Simulation summary

crystal	space group	case	functional	EA [eV]
rhombohedral Cs2K2HgSb2	R-3m	(11-20) facet, film 15.2 angstroms in thickness	DFT (LDA)	1.9